{"formula": "monoclinic diarsenic triselenide", "case": "Ni_i", "xc": "r2SCAN+rVV10", "Bader charge of the Ni atom in charge state +2 [e]": 0.70, "Bader charge of the Ni atom in charge state +1 [e]": 0.49, "Bader charge of the Ni atom in charge state 0 [e]": 0.20, "Bader charge of the Ni atom in charge state -2 [e]": 0.15}